Calculated properties

Ti_Hf at the (011) twin boundary in monoclinic HfO2 (charge 0, one solute atom per 1.13 nm²) was studied in DFT (PBEsol) (remark: not checked against measurements), where its segregation energy from a substitutional site in bulk HfO2 (negative if bound) (most stable site) equals -0.36 eV. The reaction Zr(N2H4)* + N2H4(g) → Zr(N2H4)2* at a top Zr atom (originally bonded to 6 F; already out on the surface, 6.4 Å from its lattice site) on F-terminated m-ZrO2(-111) (18.0 F nm⁻²) (in a rebuilt form of the surface, 1.33 nm² cell) was studied in HSE06-D3(BJ)//r2SCAN+rVV10 (remark: not checked against measurements; a state may be metastable; includes a rearrangement of the surface; the surface has many rebuilt forms, and lower ones may exist; the surface is metastable, as it has a lower form), where its reaction energy of the ligand's uptake equals -1.92 eV. Within r2SCAN+rVV10//rev-vdW-DF2, the SiH3CH3 adsorbate on a C54-type TiSi2(111) slab with Si termination and 3.7 preadsorbed N(CH3)2 per nm² (1.36 nm² cell) (remark: the same calculation in rev-vdW-DF2 missed its lab check on clean surfaces; it binds differently on the clean surface) is found to have a change in adsorption energy from the clean surface (positive if weaker) of 0.16 eV. Within HISS, a Re atom occupying a Sn lattice site in rutile stannic oxide [P42/mnm] (total spin moment of 1 μB in the +2 charge state and 2 μB in the +1 charge state) (remark: such values missed their lab check) is found to have a vertical emission energy if radiative (electron capture at charge +2) of 1.02 eV, a vertical photoionization energy (electron release from charge +1) of 2.94 eV, a vertical emission energy if radiative (hole capture at charge +1) of 1.11 eV and a vertical photoionization energy (hole release from charge +2) of 3.03 eV. Y migration by the vacancy mechanism in Ru2Al3 [I4/mmm] (on Ru's site, paired with a vacancy of Ru) was studied in DFT (r2SCAN) (remark: not checked against measurements; an upper bound; activation energies built on it missed their lab check), where its migration barrier (within the (001) plane) equals 3.60 eV, its upper bound on the migration barrier (in all three dimensions) equals 7.23 eV and its top of the highest hop in which the guest moves (above the lowest guest-vacancy pair) equals 3.57 eV. Within DFT (r2SCAN), Al-site Mn in the Σ5 (210)/[001] symmetric tilt GB of NiAl with the CsCl structure (2.73 solute atoms per nm²) is found to have a shortest Mn-Ni distance of 2.49 Å, a shortest Mn-Al distance of 2.86 Å, a Bader charge of the Mn solute of 0.57 e, an expansion normal to the boundary, relative to the clean one of 0.00 Å and a magnetic moment of the Mn solute of 3.74 μB. Within r2SCAN+rVV10 with HSE06 band edges, a Cr_{i} center in monoclinic As2Se3 [P21/c, monoclinic] (remark: a lower state may be missing; less sure for a partly filled d or f shell; a charge may not be stable) is found to have a transition level above valence band (+3/+2) of 0.04 eV, a transition level below conduction band (+3/+2) of 1.96 eV, a transition level above valence band (-1/-2) of 1.59 eV, a transition level below conduction band (-1/-2) of 0.41 eV, a transition level above valence band (-2/-3) of 1.78 eV and a transition level below conduction band (-2/-3) of 0.22 eV. the aqueous cleavage of the Si-O bond of Si(CH=CH2)(CH3)2-OSiH3 (a cluster model of a silylated oxide or low-k film) by HF2⁻ (3 further explicit waters, etchant at 1 mol/L, associative path) was studied in ωB97M-V/SMD//B3LYP-D4 (remark: this method missed its lab check), where its Gibbs energy of the reactant complex relative to the separated reactants (25 °C) equals 29.0 kJ/mol, its Gibbs energy of the first transition state relative to the separated reactants (Si-F forms and 2 H transfers, 25 °C) equals 75.3 kJ/mol, its Gibbs energy of the intermediate relative to the separated reactants (adduct, 25 °C) equals 65.2 kJ/mol, its Gibbs energy of the second transition state relative to the separated reactants (Si-O breaks and H transfer, 25 °C) equals 65.9 kJ/mol and its Gibbs energy of the product complex relative to the separated reactants (25 °C) equals 24.0 kJ/mol. Within RPBE at r2SCAN's lattice, a nearest-neighbor N_{O}–N_{O} pair in rhombohedral perovskite LaAlO3 (charge +4, C1 symmetry, local vibrational mode: the only one, mainly a stretch of N-N) (remark: its lab check passed, but had no case like this; the structure may be metastable in r2SCAN) is found to have a harmonic wavenumber of 2147 cm-1. Within PBEsol on HSE06 geometries, a nearest-neighbor B_{Ga}–Ga_{As} pair in zinc-blende GaAs [F-43m, cubic] (charge -1, spin 1/2, about Cs symmetry, nucleus: As with 4 Ga at 2.45 to 2.46 Å, 4.1 Å from the atom with the most spin, mean of 2 alike) is found to have a net spin on the atom (in its Voronoi cell) of 0.018 electrons. a free-standing ZrO2 slab (parent phase: antipolar orthorhombic Pbca, orientation: (001), cation layers: 6) (indexed on a 10.1 × 5.3 × 5.1 Å cell, bare, doped with 2 N for O and 1 O vacancy per 53 Å² cell, dopants in the outermost cation layer) was studied in r2SCAN+rVV10 (remark: not checked against measurements; includes a lasting rearrangement of the host; the k-mesh can miss a band edge), where its ionisation energy (face near the dopants) equals 6.67 eV, its ionisation energy (far face) equals 6.35 eV, its electron affinity (face near the dopants) equals 3.43 eV, its electron affinity (far face) equals 3.11 eV and its theoretical band gap (counting any surface states) equals 3.2 eV. Within rev-vdW-DF2, N in-diffusion at Si-terminated TaSi2(10-12) (the most weakly bound atom of an adsorbed layer of 4.9 N atoms/nm² (5 per cell), with the others left on the surface, from its most stable site on the surface to that up to 2.15 Å deep) (remark: not checked against measurements) is found to have an overall barrier (without zero-point energy) of 0.96 eV, a zero-point correction to the barrier of -0.02 eV and a rate prefactor (300 °C) of 8.8e+12 s⁻¹. Within ωB97M-V/SMD//B3LYP-D4, the intermediate species in W–O bond rupture via HF attack on WO2(OH)-OWO2OH (a molecular model of WO3) in aqueous medium (no further explicit waters, etchant at 1 mol/L, a path on which the metal first binds the new group; at this point: with the bond whole and a new group other than water on the metal) is found to have a W-O Wiberg bond order (bond to the leaving group) of 0.69, an intrinsic atomic orbital charge on the central W of 2.16 e, an intrinsic atomic orbital charge on the leaving O of -0.80 e and a W-F Wiberg bond order (new bond) of 0.61. N2 on CH2CHCH2/Mo(110) at a precoverage of 2.7 CH2CHCH2/nm² (1.12 nm² cell) was studied in RPBE//rev-vdW-DF2 (remark: the same calculation in rev-vdW-DF2 missed its lab check on clean surfaces), where its adsorption energy (negative if bound) equals -0.81 eV and its change in adsorption energy from the clean surface (positive if weaker) equals -0.03 eV. An ordered alloy with Be on 1 of 8 In sites in InP [F-43m] (neutral In7BeP8 cell of symmetry F-43m, in tension along [111], other stresses relaxed) was studied in DFT (r2SCAN) (remark: not checked against measurements; earlier instabilities weren't tested), where its ideal tensile strength (first peak of the true stress) equals 11.0 GPa, its engineering tensile strain at the peak stress equals 18.9 % and its change in the ideal tensile strength from the pure host's equals -12.4 %. An O atom (bonded to 2 In and 1 Ga; 2.77 Å from the defect) at two interstitial H from a split H2 (charge 0; as one H on metal and a hydroxyl; the metals nearest to either H are In at 1.7 Å, Ga at 2.5 Å, In at 2.7 Å, In at 2.8 Å and In at 3.0 Å) in amorphous oxide of In and Ga in the atomic ratio 2:1 was studied in DFT (r2SCAN) (remark: not checked against measurements; a learned potential made the glass; with the core hole its sign may differ), where its initial-state O 1s binding-energy shift (relative to its element's mean in the defect-free film) equals -0.48 eV and its initial-state O 1s binding-energy shift (relative to the same atom without the defect) equals 0.18 eV. Within RPBE on r2SCAN geometries, a Sn_{Al} center in trigonal Ni2Al3 [P-3m1, trigonal] (the lowest of the inequivalent sites, rich limits set by the pure elements or spontaneous vacancies, ignoring other compounds) (remark: not checked against measurements) is found to have a solution energy (Ni-rich, Sn from bulk Sn) of -0.27 eV and a solution energy (Al-rich, Sn from bulk Sn) of 0.72 eV. gaseous GaCpMe2 (name: (cyclopentadienyl)dimethylgallium) was studied in r2SCAN-D4//ωB97X-D3(BJ) (remark: not checked against measurements), where its adiabatic electron affinity equals 0.24 eV and its anion vertical detachment energy equals 1.24 eV. Within HSE06 on r2SCAN geometries, an In atom (bonded to 4 O; 3.83 Å from the defect) at interstitial H (charge -1; as a hydroxyl; nearest metals Ga at 2.3 Å, Ga at 2.6 Å, Zn at 2.6 Å, Ga at 2.7 Å and In at 2.9 Å) in a-In–Ga–Zn–O with cation ratio In:Ga:Zn = 3:2:1 (remark: such values missed their lab check, which had only other elements; a learned potential made the glass; it may ionize in a larger cell; metals trap two of the electrons, and in HSE06 such forms are almost never as stable as charge +1) is found to have a quadrupole coupling C_Q of ¹¹⁵In of -190 MHz. CCHNH2 on the Co/Si-terminated (110) surface of CoSi2 was studied in r2SCAN+rVV10//rev-vdW-DF2 (remark: the same calculation in rev-vdW-DF2 missed its lab check), where its formation energy (against CH4(g), NH3(g) and H2(g)) equals 2.79 eV. RuCl4* → RuCl3* + Cl* on Ru/Si-terminated CsCl-type RuSi(110) with 4.1 I/nm² preadsorbed (0.97 nm² cell) was studied in harmonic transition-state theory on RPBE//rev-vdW-DF2 (remark: the layer rearranges into a higher form than its reference, and a lower one may exist; an adsorbed state may be short-lived; the saddle has no imaginary mode on a rigid slab; may be too fast, as any rise to the separated fragments isn't counted), where its log10 of the forward rate constant in s⁻¹ (200 °C) equals 5.6, its log10 of the forward rate constant in s⁻¹ (300 °C) equals 6.8 and its log10 of the forward rate constant in s⁻¹ (400 °C) equals 7.7. Ga on Ge's site next to N on Ge's site in diamond-cubic Ge [Fd-3m] (at the measured lattice, charge 0, C3v symmetry, local vibrational mode: the highest of 2, 2-fold degenerate) was studied in DFT (PBEsol), where its harmonic wavenumber (64-site cell, one k-point) equals 403 cm-1. Within LAK on r2SCAN geometries, an O atom (bonded to 4 In; 3.30 Å from the defect) at an O vacancy with one H 3.8 Å away (charge -1; as H on metal; the missing O was bonded to 3 In; the metals nearest to the vacant site are In at 1.8 Å, In at 1.9 Å, In at 2.2 Å, In at 3.5 Å and In at 3.5 Å) in amorphous In2O3 (remark: such values missed their lab check; a learned potential made the glass; it may ionize in a larger cell; metals trap two of the electrons, and in HSE06 such forms are almost never as stable as charge +1) is found to have a quadrupole coupling C_Q of ¹⁷O of 2.34 MHz. Within LAK on r2SCAN geometries, an O atom (bonded to 3 Zn; to 1 Ga and 3 Zn without the defect; 1.56 Å from the defect) at interstitial H (charge +1; as a hydroxyl; nearest metals Zn at 2.4 Å, Zn at 2.5 Å, Zn at 2.5 Å, Zn at 2.6 Å and Zn at 2.8 Å) in amorphous Ga-Zn oxide (Ga:Zn = 1:5) (remark: such values missed their lab check; a learned potential made the glass; includes a lasting rearrangement of the glass) is found to have a quadrupole coupling C_Q of ¹⁷O of 3.31 MHz.